DFT (PBEsol) predicts that In4AuCu (space group I422) has a lowest optical phonon at the zone centre (negative if imaginary) of 56.09 cm⁻¹.
DFT (PBEsol) predicts that CuFeInTi (space group F-43m) (remark: not the ground state) has a lowest optical phonon at the zone centre (negative if imaginary) of 154.8 cm⁻¹.
DFT (PBEsol) predicts that strontium aluminum niobate (space group I4/m) (uniaxial strain ε = +2.4% along [110]) has a lowest optical phonon at the zone centre (negative if imaginary) of -70.13 cm⁻¹, a mean electronic relative permittivity of 4.637 and a long-wavelength refractive index (mean over directions) of 2.153.
HSE06 hybrid DFT predicts that Ag5Zn (space group Pmmm) has a lowest optical phonon at the zone centre (negative if imaginary) of 37.31 cm⁻¹.